Calculated properties

- calcium pyroniobate (Ca2Nb2O7) [C2/m]: r²SCAN (remark: doubtful) electron band mass 2.55 m_0
- CaTeO4 [P2/c]: PBEsol electron band mass 0.49 m_0
- KNbTe2 [P-6m2]: WC+SOC (remark: doubtful) electron band mass 0.66 m_0
- Au2SnS3 [Cc]: HISS+SOC electron band mass 0.47 m_0
- AgAsO3 [C2/m]: PBEsol (remark: doubtful: the gap is so narrow that the bands may be inverted) electron band mass 0.21 m_0
- RbO [Immm], fixed CsO cell: PBEsol electron band mass 0.76 m_0
- HgScOSe [C2/m]: PBEsol electron band mass 0.97 m_0
- Tl2PdClBr3 [Amm2]: r²SCAN electron band mass 0.75 m_0
- Rb2TlSbO4 [Imm2]: AM05 electron band mass 0.74 m_0
- CsKRb2Mg4Sb4 [I4mm]: PBEsol electron band mass 0.28 m_0
- TlPS2Se2 [P1]: r²SCAN (remark: doubtful) electron band mass 0.43 m_0
- Na2ZnSnTe4 [I-4]: PBEsol electron band mass 0.21 m_0
- Rb3AgI2 [Immm]: LDA (remark: doubtful) electron band mass 0.63 m_0
- LiBa4AgC2O10 [I-42m]: HSE06 electron band mass 1.61 m_0
- LiNbOsSi [F-43m]: SCAN electron band mass 0.30 m_0
- Pb2Sn2TeS2Se [Cm]: r²SCAN (remark: doubtful) electron band mass 0.15 m_0
- Sc3AsS2Se4 [Cm]: r2SCAN+D3(BJ) electron band mass 0.77 m_0
- RbNaMg2As2 [P4mm]: PBEsol+D3(BJ) electron band mass 0.13 m_0
- Sr4BaS5 [I4/mmm]: WC electron band mass 0.40 m_0
- CuScSe2 [I-42d]: r²SCAN electron band mass 1.09 m_0
- Mg3Nb2O8 [C2/m]: SCAN (remark: doubtful) electron band mass 2.54 m_0
- MgZnSi2P4 [Cm]: LDA electron band mass 0.37 m_0
- Pb2HgZnS4 [P3m1]: PBEsol electron band mass 0.68 m_0
- RbK2CuSe2 [I4/mmm]: PBEsol electron band mass 0.37 m_0
- Cd3MgSeTe3 [Pmm2]: PBEsol electron band mass 0.09 m_0
- Ca3BBiO3 [P63/mmc]: PBEsol electron band mass 0.20 m_0
- RbGeP [R3m]: PBEsol electron band mass 0.33 m_0
- Cu2AgAl3O6 [C2/m]: vdW-DF-cx electron band mass 0.59 m_0
- Sc2Te3 [R-3c]: mBJ (remark: doubtful) electron band mass 0.93 m_0
- Ti2SnS6 [P-3m1]: rVV10 (remark: doubtful: the gap is so narrow that the bands may be inverted) electron band mass 0.73 m_0
- Ag2CuVTe4 [P-42m]: r²SCAN (remark: doubtful) electron band mass 2.79 m_0
- Ba2AuP [Fm-3m]: WC electron band mass 0.14 m_0